Computed values

Formula, Space group, Case, Functional, Result
manganese chromium telluride MnCr2Te6, C2/m, -, r2SCAN + spin-orbit coupling, magnetocrystalline anisotropy constant 0.0088 MJ/m³; magnetocrystalline anisotropy energy 0.0043 meV per magnetic atom
iron palladium sulfide FePd5S, P4/mmm, -, r2SCAN + spin-orbit coupling, orbital contribution to the Fe magnetic moment with spins oriented along the a axis 0.064 Bohr magnetons
Ca4Au2Ge, R-3m, -, DFT (r2SCAN), V_zz(Au) -2.69 ×10²¹ V/m²; asymmetry parameter of the electric field gradient at Au 0.00; magnitude of C_Q(Au) 35.5 MHz; highest pure quadrupole resonance frequency of gold 17.8 MHz
Rh-Pd-Au compound RhPd6Au, P4/mmm, -, DFT (r2SCAN), V_zz(Au) 2.34 ×10²¹ V/m²; asymmetry parameter of the electric field gradient at Au 0.00; magnitude of C_Q(Au) 30.9 MHz; highest pure quadrupole resonance frequency of gold 15.5 MHz
Zr-Ni-Pt compound Zr4Ni3Pt, Pmm2, -, DFT (r2SCAN), V_zz(Pt) 32.8 ×10²¹ V/m²; asymmetry parameter of the electric field gradient at Pt 0.42
Hf-Zr-Ir compound HfZrIr, Pnma, 193Ir Mössbauer spectroscopy, DFT (r2SCAN), quadrupole splitting (QS) at the Ir site 2.83 mm/s; V_zz(Ir) 18.3 ×10²¹ V/m²; asymmetry parameter of the electric field gradient at Ir 0.05
silver beryllium tin sulfide Ag2BeSnS4, I-4, -, DFT (r2SCAN), polaron mass for holes 1.2 m0
manganese scandium indium selenide MnScInSe3, Cmcm, -, r2SCAN + spin-orbit coupling, m_orb(Mn) for M ∥ [−0.16 1 0] 0.023 Bohr magnetons; m_orb(Mn) for M ∥ [1 0.01 0] 0.021 Bohr magnetons